Calculated properties

formula & space group & system & method & volume [Å³/atom] \\
\hline
RuW₅Ti₆ & Immm, No. 71 & - & SevenNet-l3i5 (machine-learned potential) & 16 \\
VWTa₂S₈ & P3m1, No. 156 & - & rev-vdW-DF2 & 19 \\
AlLuH₆ & R3̄m, No. 166 & - & r²SCAN+D4 & 8 \\
Sn₂In₂Au₅ & P3̄m1, No. 164 & pressure: 2 GPa & optPBE-vdW & 23 \\